Ag_4 cluster on the clean InP(110) surface, lowest form found, unreacted with the surface; HSE06+D3(BJ)//r2SCAN+rVV10 (remark: the same calculation in r2SCAN+rVV10 missed its lab check; an atom lies within the surface; includes a change of depth between the clusters); energy to split into supported clusters of 2 and 2 atoms: 0.07 eV
a 4-atom Pt cluster on hydroxylated monoclinic HfO2(-111), with 2.3 terminal OH and 2.3 bridging OH per nm², lowest form found, unreacted with the surface; rev-vdW-DF2 (remark: the same calculation in r2SCAN+rVV10 missed its lab check; rests on an intact structure that is metastable against reacting with the surface); energy to split into supported clusters of 2 and 2 atoms: 3.11 eV